Simulation summary

aluminum nitride, Sc_{Al}-Li_{Al}, charge 0, spin 1, about Cs symmetry, nucleus: N with 3 Al at 1.88 to 1.91 Å and 1 Li at 2.16 Å, with the most spin, mean of 2 alike; PBEsol on HSE06 geometries; ¹⁴N isotropic hyperfine coupling constant 6.48 MHz; nitrogen-14 anisotropic hyperfine parameter (A∥ − a)/2 12.7 MHz; ¹⁴N quadrupole coupling constant e²qQ/h 3.85 MHz; spin-up minus spin-down electron count in the atom's Voronoi cell 0.557 electrons